Computed values

Within PBE, MgCu2SnSe4 (C2/m) is found to have a shortest interatomic distance of 2.521 Å.